Calculated properties

| Formula | Symmetry | Case | Functional | Remark | ⁸⁹Y isotropic hyperfine coupling constant [MHz] | Axial component b of the ⁸⁹Y hyperfine tensor (where A∥ = a + 2b) [MHz] |
|---|---|---|---|---|---|---|
| cubic Y2O3 | Ia-3 | vacancy of O next to a vacancy of Y, charge 0, spin 1/2, on the Y site with 6 O at a mean 2.28 Å, about C1 symmetry, nucleus: Y with 6 O at 2.12 to 2.39 Å, 2.39 Å from the atom with the most spin | DD-PBE0 on HSE06 geometries | this charge is never the stable one; the isotropic part lacks core polarization | 5.23 | 0.27 |